| Compound | Space group | Case | Functional | Remark | Result |
|---|---|---|---|---|---|
| a-Si3N4 with 4.3 NH2/nm² and 4.3 NH/nm² | - | inhibitor layer of pyrrole (bound by pyrrole → C4H4N* + H*, opening a bond of the surface), 1.16 nm² surface unit cell | rev-vdW-DF2//r2SCAN+rVV10 | r2SCAN+rVV10 missed its lab check on layers' densities and losses; one patch of a glass that a learned potential made; sensitive to the site; the slab has a lower form; this layer may not form | reaction energy per added molecule from 0 to 0.9 per nm² -1.89 eV |
| gaseous SiH2(OH)2 | - | name: dihydroxysilane | ωB97M-V//ωB97X-D3(BJ) | not checked against measurements | vertical IP 11.59 eV; adiabatic ionisation potential (AIP) 10.56 eV |
| gas-phase reaction MoF6 + C6H5OH → Mo(OC6H5)F5 + HF | - | second reactant: a molecular model of a phenolic hydroxyl; surface modeled: an oxidised carbon mask, or a resist | r2SCAN-D4//ωB97X-D3(BJ) | not checked against measurements | enthalpy barrier at 298 K with respect to the free reactants on the singlet potential energy surface 38.6 kJ/mol |
| HfCl4 adsorbed on α-cristobalite SiO2(101) with 2.4 × 10¹⁴ OSiMe3 and 2.4 × 10¹⁴ OH per cm² | - | not dissociated, surface concentration 0.61E14 cm-2 | HSE06-D3//r2SCAN+rVV10 | not checked against measurements; distant slab atoms move, so it may depend on the cell's size; one of several forms of this termination | adsorption energy (negative if bound) -1.10 eV |
| wurtzite-structure Al0.75Sc0.25N with 16.7% of its cation sites occupied by Y | - | (0001) epitaxial film, biaxial strain of +2%, alloy modelled by one Al28Sc12Y8N48 SQS, spatially uniform P reversal passing through hexagonal BN-like layers | DFT (LDA) | not checked against measurements | ΔEsw (switching barrier) 95.1 meV per formula unit; relative energy of the reversed state (initial state = 0, dopants not redistributed) 2.0 meV per formula unit |
| elementary step SiCl2N(C(CH3)(NCH3))(CH3)* → SiClN(C(CH3)(NCH3))(CH3)* + Cl* on CoSi(100) with mixed Co/Si termination | - | - | rev-vdW-DF2 | not checked against measurements | reaction energy for separately adsorbed reactants and products 0.43 eV |
| gas-phase dissociative electron attachment e⁻ + HfCpMe2 → HfMe2⁻ + Cp | - | - | ωB97M-V//ωB97X-D3(BJ) | not checked against measurements | reaction threshold energy from thermochemistry at 0 K 4.11 eV |
| an isolated pair of neutral Co and Mo atoms | - | lowest electronic state found | scalar-relativistic r2SCAN | - | ΔE from the lowest to the next-lowest electronic configuration found at R = 0.45 Å 0.15 eV; ΔE from the lowest to the next-lowest electronic configuration found at R = 0.5 Å 0.07 eV; ΔE from the lowest to the next-lowest electronic configuration found at R = 0.6 Å 0.02 eV; ΔE from the lowest to the next-lowest electronic configuration found at R = 0.7 Å 0.03 eV; ΔE from the lowest to the next-lowest electronic configuration found at R = 0.8 Å 0.19 eV; ΔE from the lowest to the next-lowest electronic configuration found at R = 0.9 Å 0.05 eV |
| beta-MoSi2 | P6222 | As on Si's site | DFT (r2SCAN) | may be far off, from a poor partition | net atomic charge of As from Bader analysis, defect charge state +1 -0.55 e |
| the gas-phase ion-pair formation e⁻ + RhCp(CO)(PMe3) → Rh(CO)(PMe3)⁺ + Cp⁻ + e⁻ | - | - | r2SCAN-D4//ωB97X-D3(BJ) | not checked against measurements | reaction threshold energy from thermochemistry at 0 K 8.10 eV |
| slab model of the orthorhombic Pca21 Hf0.5Zr0.5O2 (111) surface (free-standing, 5 cation layers) | - | polar axis c, Hf and Zr in alternate planes, at +1.5% biaxial strain, with 1 × (OH⁻ added on the positive face and H⁺ added on the negative face) per 47 Å² cell | r2SCAN+rVV10 | not checked against measurements | avg. O bond length (O CN = 2, negative polar face) 2.01 Å; average net Bader charge of O with 2 cation neighbors at the P− surface -1.28 e; avg. O bond length (O CN = 3, negative polar face) 2.17 Å; average net Bader charge of O with 3 cation neighbors at the P− surface -1.34 e; avg. O bond length (O CN = 4, negative polar face) 2.20 Å; average net Bader charge of O with 4 cation neighbors at the P− surface -1.33 e |
| scission of surface-bound RuCl2(CO)2 into surface-bound RuCl2(CO) and CO on Ru(0001) | - | - | harmonic transition-state theory on r2SCAN+rVV10//rev-vdW-DF2 | the same calculation in rev-vdW-DF2 missed its lab check on barriers | log10(kf/s⁻¹) at 200 °C 7.9; log10(kf/s⁻¹) at 300 °C 8.9; log10(kf/s⁻¹) at 400 °C 9.6; 300 °C reverse rate constant per site at unit coverages, log10(k/s⁻¹) 11.0 |
| monoclinic HfO2(001) on amorphous SiO2 | - | Si atom (bonded to 3 O at 1.63 to 1.64 Å and 1 Si at 2.30 Å; 1.4 Å from the defect's centre; 3.8 Å into the amorphous SiO2 from the interface) at an O vacancy (charge 0; 3.5 Å into the amorphous SiO2 from the interface) in a stack | HSE06 ΔSCF | atoms' shifts narrowly missed their lab check; one small model of the interface; the frozen core made Si's shifts 12% too large in test molecules | Si 2p XPS peak shift toward higher binding energy from the average position inside the amorphous SiO2 before the defect is introduced -1.10 eV |
| elementary step *Al(acac)(CH3) → *Al(CH3) + *acac on RhAl(110) (Al/Rh-terminated) | - | acac: acetylacetonate | r2SCAN+rVV10//rev-vdW-DF2 | this method puts whole depositions too far uphill | reaction energy for separately adsorbed reactants and products 0.91 eV |
| amorphous InGaZnO4 with a surface OH concentration of 6.9 per nm² | - | reaction O-SnBr3* + H2O → O-SnBr2(OH)* + HBr (co-reactant's ligand exchange; following O-H* + SnBr4 → O-SnBr3* + HBr; the grafted Sn is bonded to two O of the surface), surface cell area 1.16 nm² | r2SCAN+rVV10 | not checked against measurements; one patch of a glass that a learned potential made | adsorption energy before reaction, E(adsorbed) − E(separated) -1.09 eV; E(separated products) − E(separated reactants) 1.03 eV; energy change from the separated reactants to the separated products, at the energetically preferred site found 0.19 eV; reaction energy to the adsorbed product state, referenced to the separated reactants, before desorption 0.63 eV; E_des of the gaseous product 0.41 eV |
| reaction Co(Me-amd)2(g) + 2 SiH3N(CH3)2(g) → CoSi2(s) + 2 CH3NC(CH3)NCH2(g) + 2 CH3NCH2(g) + 5 H2(g) | - | Me-amd: N,N'-dimethylacetamidinate | ωB97M-V with measured sublimation enthalpies and rev-vdW-DF2's formation energy of the solid | this method missed its lab check | enthalpy change of the reaction at 298 K 2.64 eV |